First-principles data

crystal & symmetry & system & method & DOS within ~0.4 eV of E$_F$ [states/eV per atom] \\
\hline
W2ReO9 & Cmmm & Nb substituting for W, 1 in 4 & DFT-PBEsol & 0.082 \\
tetragonal Ba$_2$Ga$_4$SnZn$_3$ & No. 115 & neutral Ga vacancy (site 1 of 3), supercell size: 30 atoms & DFT-HSE06 & 0.303 \\